First-principles data

amorphous oxide of In and Zn in the atomic ratio 2:1, In atom (bonded to 5 O; 3.40 Å from the defect) at interstitial H (charge +1; as a hydroxyl; nearest metals In at 2.7 Å, In at 2.8 Å, Zn at 2.8 Å, In at 2.9 Å and In at 3.1 Å) by HSE06 on r²SCAN geometries (remark: such values missed their lab check, which had only other elements; a learned potential made the glass) → quadrupole coupling C_Q of ¹¹⁵In 293 MHz
amorphous In-Ga-Zn oxide (In:Ga:Zn = 2:1:3), In atom (bonded to 6 O; to 5 O without the defect; 3.06 Å from the defect) at interstitial H (charge -1; as a hydroxyl; nearest metals Zn at 2.5 Å, In at 2.7 Å, Zn at 2.7 Å, Zn at 2.8 Å and In at 3.1 Å) by LAK on r²SCAN geometries (remark: such values missed their lab check, which had only other elements; a learned potential made the glass; metals trap two of the electrons, and in HSE06 such forms are almost never as stable as charge +1; includes a lasting rearrangement of the glass) → quadrupole coupling C_Q of ¹¹⁵In 289 MHz
amorphous In-Ga oxide (In:Ga = 2:1), In atom (with a share of the trapped electrons; neighbours O at 2.07, 2.19, 2.25 and 2.28 Å; nearest metal Ga at 2.68 Å; 1.69 Å from the defect) at an O vacancy (charge 0; the missing O was bonded to 2 In and 2 Ga; nearest metals In at 1.7 Å, Ga at 1.7 Å, In at 2.1 Å, Ga at 2.9 Å and Ga at 3.6 Å) by DFT (r2SCAN) (remark: such values missed their lab check, which had only other elements; a learned potential made the glass; includes a lasting rearrangement of the glass) → quadrupole coupling C_Q of ¹¹⁵In -284 MHz, field-gradient asymmetry η 0.20
amorphous In-Ga-Zn-O (In:Ga:Zn = 10:1:1), In atom (bonded to 6 O; 3.19 Å from the defect) at interstitial H (charge +1; as a hydroxyl; nearest metals In at 2.7 Å, In at 2.7 Å, In at 2.7 Å, In at 3.2 Å and In at 3.2 Å) by HSE06 on r²SCAN geometries (remark: such values missed their lab check, which had only other elements; a learned potential made the glass; the structure isn't a minimum in HSE06) → quadrupole coupling C_Q of ¹¹⁵In -109 MHz
amorphous oxide of In and Ga in the atomic ratio 3:1, In atom (bonded to 6 O; 2.73 Å from the defect) at an O vacancy holding two H (charge +2; as one H on metal and a hydroxyl; the missing O was bonded to 3 In and 1 Ga; nearest metals In at 2.1 Å, Ga at 2.2 Å, In at 2.2 Å, In at 2.5 Å and In at 3.4 Å) by DFT (r2SCAN) (remark: such values missed their lab check, which had only other elements; a learned potential made the glass; the sign means little, as η is near 1) → quadrupole coupling C_Q of ¹¹⁵In 192 MHz, field-gradient asymmetry η 0.90
amorphous InGaZnO4 cooled from the melt at 3 K/ps, In atom (bonded to 5 O at 2.08 to 2.23 Å), defect-free, melt-quenched sample 6 by DFT (r2SCAN) (remark: such values missed their lab check, which had only other elements; a learned potential made the glass) → quadrupole coupling C_Q of ¹¹⁵In -248 MHz, field-gradient asymmetry η 0.57
amorphous In-Ga-Zn-O (In:Ga:Zn = 3:2:1), In atom (bonded to 6 O; 3.16 Å from the defect) at interstitial H (charge -1; as H on metal; nearest metals In at 1.8 Å, In at 2.2 Å, Zn at 2.8 Å, In at 3.2 Å and Ga at 3.4 Å) by DFT (r2SCAN) (remark: such values missed their lab check, which had only other elements; a learned potential made the glass; usually not the lowest form at this charge) → quadrupole coupling C_Q of ¹¹⁵In 156 MHz, field-gradient asymmetry η 0.89
amorphous oxide of In and Zn in the atomic ratio 1:1, In atom (neighbours O at 1.99, 2.03, 2.10 and 2.12 Å; nearest metal Zn at 2.88 Å; 2.44 Å from the defect) at an O vacancy (charge +2; the missing O was bonded to 2 In and 2 Zn; nearest metals In at 2.4 Å, In at 2.7 Å, Zn at 2.7 Å, Zn at 2.7 Å and Zn at 2.7 Å) by LAK on r²SCAN geometries (remark: such values missed their lab check, which had only other elements; a learned potential made the glass) → quadrupole coupling C_Q of ¹¹⁵In -368 MHz, field-gradient asymmetry η 0.44
In2O3 in the amorphous phase, In atom (neighbours O at 2.07, 2.12, 2.16, 2.27, 2.27 and 2.30 Å; nearest metal In at 3.09 Å; 2.69 Å from the defect) at interstitial H (charge +1; as a hydroxyl; nearest metals In at 2.4 Å, In at 2.4 Å, In at 2.5 Å, In at 2.7 Å and In at 3.5 Å) by HSE06 on r²SCAN geometries (remark: such values missed their lab check, which had only other elements; a learned potential made the glass; the structure isn't a minimum in HSE06; the sign means little, as η is near 1) → quadrupole coupling C_Q of ¹¹⁵In 271 MHz, field-gradient asymmetry η 0.98
amorphous In-Ga-Zn-O (In:Ga:Zn = 3:1:1), In atom (bonded to 6 O; 3.72 Å from the defect) at an O vacancy holding one H (charge +1; as H on metal; the missing O was bonded to 2 In, 1 Ga and 1 Zn; nearest metals Ga at 1.7 Å, In at 2.2 Å, In at 2.3 Å, Zn at 2.7 Å and Ga at 3.2 Å) by HSE06 on r²SCAN geometries (remark: such values missed their lab check, which had only other elements; a learned potential made the glass; includes a lasting rearrangement of the glass) → quadrupole coupling C_Q of ¹¹⁵In 255 MHz
amorphous In-Ga-Zn-O (In:Ga:Zn = 5:1:6), In atom (bonded to 6 O; 3.90 Å from the defect) at an O vacancy (charge +2; the missing O was bonded to 1 In and 2 Zn; nearest metals In at 2.2 Å, Zn at 2.7 Å, Zn at 2.8 Å, Zn at 2.8 Å and Zn at 3.0 Å) by DFT (r2SCAN) (remark: such values missed their lab check, which had only other elements; a learned potential made the glass; includes a lasting rearrangement of the glass) → quadrupole coupling C_Q of ¹¹⁵In 85 MHz, field-gradient asymmetry η 0.54
amorphous oxide of In and Zn in the atomic ratio 5:1, In atom (with a share of the trapped electrons; neighbours O at 2.08, 2.08 and 2.15 Å; nearest metal In at 2.97 Å; 2.36 Å from the defect) at an O vacancy holding one H (charge -1; as H on metal; the missing O was bonded to 4 In; nearest metals In at 1.7 Å, In at 2.4 Å, In at 2.4 Å, In at 2.8 Å and Zn at 3.4 Å) by DFT (r2SCAN) (remark: such values missed their lab check, which had only other elements; a learned potential made the glass; metals trap two of the electrons, and in HSE06 such forms are almost never as stable as charge +1) → quadrupole coupling C_Q of ¹¹⁵In 168 MHz, field-gradient asymmetry η 0.47
amorphous In-Ga-Zn-O (In:Ga:Zn = 2:1:2), In atom (bonded to 5 O; to 4 O without the defect; 2.52 Å from the defect) at interstitial H (charge -1; as a hydroxyl; nearest metals Zn at 2.4 Å, In at 2.5 Å, Zn at 2.7 Å, In at 2.9 Å and In at 3.0 Å) by HSE06 on r²SCAN geometries (remark: such values missed their lab check, which had only other elements; a learned potential made the glass; it may ionize in a larger cell; metals trap two of the electrons, and in HSE06 such forms are almost never as stable as charge +1) → quadrupole coupling C_Q of ¹¹⁵In -154 MHz
amorphous In-Ga-Zn-O (In:Ga:Zn = 1:3:6), In atom (bonded to 4 O; 2.79 Å from the defect) at interstitial H (charge +1; as a hydroxyl; nearest metals Zn at 2.5 Å, Ga at 2.7 Å, In at 2.8 Å, Zn at 3.0 Å and Zn at 3.1 Å) by LAK on r²SCAN geometries (remark: such values missed their lab check, which had only other elements; a learned potential made the glass) → quadrupole coupling C_Q of ¹¹⁵In -146 MHz
amorphous oxide of In and Zn in the atomic ratio 1:2, In atom (bonded to 5 O; 3.19 Å from the defect) at interstitial H (charge -1; as a hydroxyl; nearest metals Zn at 2.5 Å, Zn at 2.7 Å, In at 2.8 Å, Zn at 2.8 Å and In at 3.1 Å) by HSE06 on r²SCAN geometries (remark: such values missed their lab check, which had only other elements; a learned potential made the glass; it may ionize in a larger cell; metals trap two of the electrons, and in HSE06 such forms are almost never as stable as charge +1; includes a lasting rearrangement of the glass) → quadrupole coupling C_Q of ¹¹⁵In 193 MHz
amorphous oxide of In and Zn in the atomic ratio 1:5, In atom (bonded to 6 O at 2.16 to 2.24 Å), defect-free, melt-quenched sample 3 by HSE06 on r²SCAN geometries (remark: such values missed their lab check, which had only other elements; a learned potential made the glass) → quadrupole coupling C_Q of ¹¹⁵In 185 MHz
amorphous oxide of In and Ga in the atomic ratio 1:1, In atom (bonded to 6 O; 3.18 Å from the defect) at interstitial H (charge -1; as H on metal; nearest metals In at 1.8 Å, In at 2.1 Å, Ga at 2.7 Å, In at 3.2 Å and Ga at 3.4 Å) by DFT (r2SCAN) (remark: such values missed their lab check, which had only other elements; a learned potential made the glass; usually not the lowest form at this charge; includes a lasting rearrangement of the glass) → quadrupole coupling C_Q of ¹¹⁵In 209 MHz, field-gradient asymmetry η 0.59
amorphous In-Ga-Zn oxide (In:Ga:Zn = 2:3:1), In atom (with a share of the trapped electrons; neighbours O at 2.15, 2.20, 2.33 and 2.57 Å; nearest metal In at 2.88 Å; 3.06 Å from the defect) at interstitial H (charge -1; as a hydroxyl; nearest metals Ga at 2.4 Å, Ga at 2.8 Å, Zn at 2.8 Å, In at 2.9 Å and In at 3.1 Å) by DFT (r2SCAN) (remark: such values missed their lab check, which had only other elements; a learned potential made the glass; it may ionize in a larger cell; metals trap two of the electrons, and in HSE06 such forms are almost never as stable as charge +1; includes a lasting rearrangement of the glass) → quadrupole coupling C_Q of ¹¹⁵In 187 MHz, field-gradient asymmetry η 0.75
amorphous In-Ga-Zn oxide (In:Ga:Zn = 4:1:1), In atom (bonded to 6 O at 2.11 to 2.33 Å), defect-free, quenched sample 5 by DFT (r2SCAN) (remark: such values missed their lab check, which had only other elements; a learned potential made the glass; the sign means little, as η is near 1) → quadrupole coupling C_Q of ¹¹⁵In -90 MHz, field-gradient asymmetry η 0.95
amorphous oxide of In and Zn in the atomic ratio 1:3, In atom (bonded to 6 O at 2.07 to 2.37 Å), defect-free, melt-quenched sample 6 by DFT (r2SCAN) (remark: such values missed their lab check, which had only other elements; a learned potential made the glass) → quadrupole coupling C_Q of ¹¹⁵In -228 MHz, field-gradient asymmetry η 0.83
amorphous oxide of In and Ga in the atomic ratio 1:2, In atom (bonded to 6 O at 2.10 to 2.22 Å), defect-free, melt-quenched sample 6 by HSE06 on r²SCAN geometries (remark: such values missed their lab check, which had only other elements; a learned potential made the glass) → quadrupole coupling C_Q of ¹¹⁵In 132 MHz
amorphous oxide of In and Ga in the atomic ratio 1:5, In atom (neighbours O at 2.08, 2.12, 2.13, 2.17, 2.23 and 2.35 Å; nearest metal Ga at 2.90 Å; 2.51 Å from the defect) at interstitial H (charge +1; as a hydroxyl; nearest metals Ga at 2.4 Å, Ga at 2.5 Å, In at 2.5 Å, Ga at 2.7 Å and Ga at 3.3 Å) by LAK on r²SCAN geometries (remark: such values missed their lab check, which had only other elements; a learned potential made the glass) → quadrupole coupling C_Q of ¹¹⁵In 195 MHz, field-gradient asymmetry η 0.31
amorphous In-Ga-Zn-O (In:Ga:Zn = 2:1:1), In atom (bonded to 5 O; to 6 O without the defect; 2.16 Å from the defect) at an O vacancy (charge 0; the missing O was bonded to 1 In, 2 Ga and 1 Zn; nearest metals Ga at 1.6 Å, Ga at 1.6 Å, In at 2.2 Å, Zn at 2.4 Å and In at 3.7 Å) by LAK on r²SCAN geometries (remark: such values missed their lab check, which had only other elements; a learned potential made the glass; the sign means little, as η is near 1) → quadrupole coupling C_Q of ¹¹⁵In -204 MHz